Computed values

GeSi7 in P63mc, (30-31) surface by r²SCAN (remark: may be polar) -> E_surf 1.41 J m-2